Calculated properties

* amorphous Ga-Zn oxide (Ga:Zn = 1:5), O atom (bonded to 1 Ga and 2 Zn at 1.83 to 1.94 Å), defect-free, quenched sample 2: DFT (r2SCAN) (remark: such values missed their lab check; a learned potential made the glass) ¹⁷O C_Q 4.85 MHz, quadrupolar asymmetry parameter η_Q 0.41
* gaseous Mo(acac)2, name: bis(acetylacetonato)molybdenum: ωB97M-V//ωB97X-D3(BJ) (remark: a ground state's spin is unsure) molybdenum 4d content of the orbital containing the added electron in the rearranged negative ion 73 %, oxygen 2p content of the orbital containing the added electron in the rearranged negative ion 20 %, root-mean-square (RMS) radius of the attached electron's orbital in the structurally rearranged anion 1.5 Å
* Al–amidinate cleavage in adsorbed [MeC(NMe)2]AlCl yielding surface-bound AlCl and MeC(NMe)2 fragments on Al/Sc-terminated Al3Sc(111), Me-amd: N,N'-dimethylacetamidinate: harmonic transition-state theory on r2SCAN+rVV10//rev-vdW-DF2 (remark: the same calculation in rev-vdW-DF2 missed its lab check on barriers) base-10 logarithm of the forward reaction rate constant in s⁻¹ at 200 °C 6.8, base-10 logarithm of the forward reaction rate constant in s⁻¹ at 300 °C 7.5, base-10 logarithm of the forward reaction rate constant in s⁻¹ at 400 °C 8.0, log10 k_b (s⁻¹ per site, unit coverages) at 300 °C 10.1
* interstitial H in amorphous In-Ga-Zn oxide (In:Ga:Zn = 2:3:1): DD-PBE0 (remark: a learned potential made the glass; not checked against measurements) σ_sites of the minimum single-hop proton hopping barrier to another O, q = +1 0.28 eV
* scission of CH3C(CH2)NC(CH3)NC(CH2)CH2* into CH2C(CH2)NC(CH3)NC(CH2)CH2* and H* on the (100) face of the δ phase of Ni2Si terminated by Ni (axes b < a < c): RPBE//rev-vdW-DF2 (remark: not checked against measurements) reaction energy with each species adsorbed separately 0.41 eV
* Y/Ta co-substituted Pca2₁ Hf0.5Zr0.5O2 (Y on 6.25% of cation sites, Ta on 6.25% of cation sites), cell and ions relaxed to zero stress, single Hf14Zr14Y2Ta2O64 SQS cell: DFT (PBEsol) (remark: not checked against measurements) ε_∞ (mean) 5.34
* CF2Cl⁺ + CF2Cl⁻ channel in electron-impact dissociation of gas-phase CF2ClCF2Cl, parent molecule: 1,2-dichlorotetrafluoroethane: PBE0-D3(BJ)//ωB97X-D3(BJ) (remark: not checked against measurements) thermochemical onset at 0 K 10.26 eV
* wurtzite Al0.75Sc0.25N with Zn on 8.33% of the cation sites and O on 8.33% of the anion sites, cell and ions relaxed to zero stress, single Al32Sc12Zn4N44O4 SQS cell: r2SCAN+rVV10 average Born dynamical charge of N transverse to the c axis -2.69 e, mean Born dynamical charge of N along [0001] or [001] (c axis) -2.82 e, average Born dynamical charge of O transverse to the c axis -2.37 e, mean Born dynamical charge of O along [0001] or [001] (c axis) -2.55 e
* a-C:H with 36 at.% H (modeled as C96H54), one He atom: r2SCAN on r2SCAN+rVV10 geometries (remark: not checked against measurements; the glass is a bond-switching model) median permeation activation energy E_P (5 cells, maximum along the most favorable pathway through the glass, measured from the free gas) 0.52 eV, 5-cell median of the bottleneck energy on the easiest diffusion path through the glass, relative to the most stable site 0.50 eV
* neutral Na atom interacting with a neutral S atom in vacuum, lowest electronic state found, unrestricted calculation: scalar-relativistic ωB97M-V (remark: unlike r2SCAN's) N↑ − N↓ at 0.15 Å separation 1, N↑ − N↓ at 0.25 Å separation 1
* OSG network (SiCOH) of composition Si32C16O48H32 whose bridging units are 25% CH2, reaction Si-O + HBr → Si-Br + H-O of one molecule with one Si-O bond, at one 1.62 Å bond picked for a low product, with the attacked Si bonded to 4 O, and the leaving O to 2 Si at an angle of 131° to the bond, in the product: r2SCAN+rVV10 (remark: the glass is a bond-switching model) interatomic distance from the attacked Si center to the leaving-group O 2.92 Å, distance of the molecule's bromine atom from the attacked silicon atom 2.20 Å, Br–H distance (Br from the molecule, H the transferred atom) 5.32 Å, O(leaving)–H(transferred) distance 0.97 Å
* polar o-phase (Pca21) Hf0.5Zr0.5O2 (001) layer between two grounded Rh (001) contacts, 8 cation planes thick, ordered alloy, fcc Rh strained to fit the film, abrupt single-domain model, polarization counted from cubic fluorite, at the interface that the polarization points toward: r2SCAN+rVV10 (remark: not checked against measurements; the electrode is strained by up to 6.2%; an electrode reconstructed) areal number density of film O to electrode Rh contacts 7.6 per nm², shortest contact distance between film O and electrode Rh atoms 2.12 Å, average O(film)–Rh(electrode) contact distance 2.12 Å, areal number density of film Zr to electrode Rh contacts 15.1 per nm², shortest contact distance between film Zr and electrode Rh atoms 2.80 Å, average Zr(film)–Rh(electrode) contact distance 3.04 Å
* amorphous SiO2 structure of typical density obtained via bond-switching moves, one H2O molecule: PBE0-D3(BJ) on r2SCAN+rVV10 geometries (remark: not checked against measurements; the glass is a bond-switching model) ΔE_sol (free gas → lowest-energy site, negative if exothermic, median over 5 cells) -0.49 eV
* the gas-phase ion-pair formation e⁻ + GaH3(AsH3) → GaH3⁻ + AsH3⁺ + e⁻: ωB97M-V//ωB97X-D3(BJ) (remark: not checked against measurements) thermochemical onset at 0 K 9.80 eV
* alpha-Al2O3 [No. 167], C_Al-O_i complex, ground-state configuration in each charge state: hybrid DFT (HSE06) (remark: not checked against measurements) transition level ε(−3/−1) measured from the VBM 5.44 eV, pressure coefficient of ε(-1/-3) − E_V 25 meV/GPa, linear pressure coefficient of E_CBM − ε(-1/-3) 26 meV/GPa
* amorphous indium gallium zinc oxide with an atomic ratio of In:Ga:Zn = 1:2:1, O atom (bonded to 3 Ga; 3.41 Å from the defect) at interstitial H (charge +1; as a hydroxyl; nearest metals Zn at 2.4 Å, In at 2.6 Å, In at 2.6 Å, Ga at 2.9 Å and Ga at 3.0 Å): DFT (r2SCAN) (remark: not checked against measurements; a learned potential made the glass; without the cell's charged background, about 0.2 eV higher per unit of positive charge; with the core hole its sign may differ) O 1s binding energy shift in the initial-state approximation, relative to the O mean in the pristine film 0.64 eV, initial-state O 1s core-level binding energy shift relative to the same atom in the defect-free structure -0.04 eV
* H-transfer step from adsorbed NHNH to the Ru(10-11) surface, NHNH* → NHN* + H*: r2SCAN+rVV10//rev-vdW-DF2 (remark: not checked against measurements) reaction energy with each species adsorbed separately -0.21 eV
* dissociative electron ionisation of an isolated Si(CF3)Cl2 molecule into SiCl2⁺, neutral CF3 and 2 outgoing electrons: r2SCAN-D4//ωB97X-D3(BJ) (remark: not checked against measurements) thermochemical onset at 0 K 11.14 eV
* amorphous Ga-Zn oxide (Ga:Zn = 1:2), O atom (bonded to 4 Zn; 3.37 Å from the defect) at an O vacancy holding one H (charge -1; as H on metal; the missing O was bonded to 4 Zn; nearest metals Zn at 1.6 Å, Zn at 1.8 Å, Zn at 1.9 Å, Zn at 2.1 Å and Zn at 2.9 Å): DFT (r2SCAN) (remark: such values missed their lab check; a learned potential made the glass; it may ionize in a larger cell; metals trap two of the electrons, and in HSE06 such forms are almost never as stable as charge +1) ¹⁷O C_Q -2.57 MHz, quadrupolar asymmetry parameter η_Q 0.07
* amorphous Si2N2O, one Kr atom, at one cell's bottleneck, in a ring of 5 Si, 4 N and 1 O atoms, centred 2.04 Å from the nearest atom of the undisturbed glass, closest contact Kr to Si 2.46 Å: PBE0-D3(BJ) on r2SCAN+rVV10 geometries (remark: not checked against measurements; a learned potential made the glass) energy barrier for permeation from the gas phase to the highest saddle point on the most favourable path through the glass 6.35 eV, diffusion activation energy E_D (maximum along the most favourable pathway through the glass, measured from the most stable site) 5.44 eV
* monoclinic ZrO2 [No. 14], Al_Zr, spin state with total moment 1 μB for defect charge 0 and 0 μB for defect charge -1: HSE06 + one-dimensional multiphonon theory (remark: the same atoms are lower as another defect; the host also self-traps holes; from an extrapolated curve; near or past the s-wave limit, so it only shows fast capture; such values missed their lab check badly, and real capture can be far faster) direct multiphonon-emission cross section for valence-band hole capture at 300 K, q = -1 5.4e-13 cm², direct multiphonon-emission cross section for valence-band hole capture at 150 K, q = -1 1.1e-12 cm², direct multiphonon-emission cross section for valence-band hole capture at 450 K, q = -1 3.4e-13 cm², hole trapping coefficient at 300 K via direct multiphonon emission, trap charge state -1 prior to capture 3.4e-06 cm³/s, thermal activation energy of σ_p near 300 K, hole capture by the defect in charge state -1 -0.03 eV
* CH3CH(a) → CH3C(a) + H(a) on the Al-terminated (110) face of Al3Ta: r2SCAN+rVV10//rev-vdW-DF2 (remark: not checked against measurements) reaction energy with each species adsorbed separately 0.62 eV
* HfO2, PKA on the O sublattice, monoclinic baddeleyite structure, axes a < b < c, β = 99°, bonded to 3 Hf, 192-atom cell at 0 K, kicked along [0.79 -1 0.68], 33° from pointing at a bonded neighbour, on a line that passes 1.0 Å from the O atom 2.6 Å ahead, one trajectory after a recoil of 29.7 eV: r2SCAN molecular dynamics recoil atom displacement after 2.97 fs 0.55 Å, recoil atom displacement after 4.18 fs 0.76 Å, recoil atom displacement after 5.44 fs 0.94 Å, recoil atom displacement after 8.34 fs 1.28 Å, recoil atom displacement after 12.16 fs 1.70 Å, recoil atom displacement after 18.36 fs 2.39 Å
* gaseous CF2CN: ωB97M-V//ωB97X-D3(BJ) (remark: not checked against measurements) adiabatic IP 9.44 eV
* Si(100)-(2×1), with one H on each dimer atom, band of the bend of SiH bonded to three Si (2 modes per cell) at the reacting site before the step Si-H* + SiMe3(NMe2) → Si-SiMe3* + HNMe2, 1.2 nm² cell: DFT (PBEsol) (remark: not checked against measurements) infrared band strength per cell for out-of-plane polarisation 0.2 km/mol
* freestanding (0001)-oriented film of wurtzite ZnO (P63mc, 3 cation layers thick), 2×2 cell, with 1 × (O²⁻ added on the positive face and O²⁻ taken off on the negative face) per 36 Å² cell: r2SCAN+rVV10 (remark: not checked against measurements) mean cation–anion bond length in cation layer 1 (numbered from the positively polarized face) 1.988 Å, mean cation–anion bond length in cation layer 2 (numbered from the positively polarized face) 1.977 Å, mean cation–anion bond length in cation layer 3 (numbered from the positively polarized face) 1.900 Å
* aqueous conversion of [Co(C2H8N2)(OH)(H2O)2]⁺ (trigonal bipyramidal, quartet, ligand bound by 2 amine N) to [Co(C2H8N2)(OH)(H2O)]⁺ (tetrahedral, quartet, ligand bound by 2 amine N), balanced by liquid water; ligand, in any protonation state: ethylenediamine: r2SCAN-D4/SMD//B3LYP-D4 with no outer waters (remark: not checked against measurements) standard free energy change ΔG° at 25 °C 3.1 kJ/mol
* rhombohedral Sb2Te3 [No. 166], Si_i, atoms exchanged with reservoirs of the pure elements: rev-vdW-DF2 with HSE06 band edges (remark: an unsure finite-size correction; a lower state may be missing; not checked against measurements) ΔH_f (E_F = E_VBM + E_g/2) 1.71 eV, ground-state defect charge for E_F − E_V = E_g/2 2 e
* amorphous-phase InGaZnO4, mean spectrum of 8 random O atoms, defect-free, melt-quenched sample 3, broadened by 1 eV, energy scale aligned to the experimental peak of ZnO: r2SCAN with a full core hole (remark: not checked against measurements; a learned potential made the glass) O K-edge XAS peak cross-section (1st of 2 peaks) 0.99 Mb, O K-edge XAS peak cross-section (peak 2 of 2) 0.79 Mb
* gas-phase dissociative electron attachment e⁻ + AlEt3 → AlEt2 + C2H5⁻: B2GP-PLYP-D3(BJ)//ωB97X-D3(BJ) (remark: not checked against measurements) thermochemical onset at 0 K 3.54 eV
* polar Pca2₁ phase of Hf0.5Zr0.5O2 with 6.25 cat.% Sc and compensating vacancies on 1.56% of O sites, cell and ions relaxed to zero stress, single Hf15Zr15Sc2O63 SQS cell: r2SCAN+rVV10 effective coordination number (ECN) of O 3.4, average first-shell bond length of O 2.134 Å
* BN [No. 216], shear displacement of 1/2[1-10] across the (111) slip plane, shuffle set, ε_xx = ε_yy = −2% with x and y in the slip plane: DFT (r2SCAN) (remark: not checked against measurements) unstable SFE with out-of-plane relaxation only 7531 mJ/m², u_max/u_slip on the γ-line, with relaxation only perpendicular to the slip plane 0.5, τ_max (relaxed only along the normal) 97.92 GPa